Simulation summary

| Crystal | System | Theory | Remark | Solute segregation energy to the energetically preferred site from a substitutional site in bulk NiAl (negative if bound) [eV] |
|---|---|---|---|---|
| chlorine atom replacing nickel at the Σ3 [1-10](111) symmetric tilt grain boundary in NiAl of CsCl type | area per solute atom of 0.57 nm² | PBEsol | not checked against measurements | -1.38 |